Computed values

We ran r2SCAN meta-GGA on a neutral Ca vacancy in Ca2MgZn4Ge3 in P-4m2 (30-atom cell) and found that its near-Fermi-level density of states (DOS, window half-width ≈ 0.4 eV) is 0.241 states/eV per atom.

We ran DFT (PBEsol) on ZrCoCu2 in Fmmm, no. 69 and found that its near-Fermi-level density of states (DOS, window half-width ≈ 0.4 eV) is 0.351 states/eV per atom, its G_Hill is 53.75 GPa, its VRH-averaged elastic modulus E is 145.8 GPa, its ν (Hill average) is 0.356, its longitudinal wave velocity of the polycrystalline aggregate is 5.252 km s⁻¹ and its aggregate shear-wave velocity V_S is 2.484 km s⁻¹.